vdW-DF2 predicts that Te at the Se position (Te_Se) in TiSn3S6Se2 (R-3m) (1 in 4) has a theoretical HOMO-LUMO energy gap ΔEHL of 0.128 eV. r2SCAN predicts that As at the Te position (As_Te) (next to 4 Hg) in ordered Hg0.5Zn0.5S0.5Te0.5 (P-4m2) (1 in 8) has a theoretical HOMO-LUMO energy gap ΔEHL of 0.000 eV and a theoretical largest eigenvalue gap in the neighborhood of the Fermi level of 0.221 eV. HSE06 predicts that ordered Ta0.25Nb0.75P (P1) has a theoretical HOMO-LUMO energy gap ΔEHL of 0.047 eV. LDA predicts that Na at the Ag position (Na_Ag) in Ag2HgGeSe2Te2 (C2) (1 in 8) has a theoretical HOMO-LUMO energy gap ΔEHL of 0.055 eV. r²SCAN0 gives Au at the Ge position (Au_Ge) (site 2 of 3) in wollastonite-type CaGeO3 (1 in 6) a theoretical HOMO-LUMO energy gap ΔEHL of 3.523 eV, a total spin magnetic moment of the cell of 1 μ_B and a maximum local spin moment of 0.738 μ_B. PBEsol+D3(BJ) predicts that Sn substituting for Sb (site 3 of 4) in In5Al2Sb7 (Imm2) (1 in 14) has a theoretical HOMO-LUMO energy gap ΔEHL of 0.000 eV. LDA gives a neutral missing Se atom (v_Se) (site 3 of 3) in ordered MoS0.5Se1.5 (P3m1) (24-atom cell) a theoretical HOMO-LUMO energy gap ΔEHL of 0.000 eV. PBEsol predicts that ordered In0.5Al0.5As0.75Sb0.25 (Amm2) has a theoretical HOMO-LUMO energy gap ΔEHL of 0.000 eV. sX-LDA gives In6P3AsSb2 (Pm) a theoretical HOMO-LUMO energy gap ΔEHL of 0.042 eV. PBEsol predicts that P at the S position (P_S) in ScInS2 (scandium indium sulfide) (P63/mmc) (1 in 16) has a theoretical HOMO-LUMO energy gap ΔEHL of 0.000 eV. HSE06+D3(BJ) gives Te at the S position (Te_S) (site 3 of 5) in ordered HfSnS2.5Se1.5 (Pm) (20% Te) a theoretical HOMO-LUMO energy gap ΔEHL of 0.167 eV. PBEsol gives Pb3Sn3SeTe5 (P2/m) a theoretical HOMO-LUMO energy gap ΔEHL of 0.000 eV.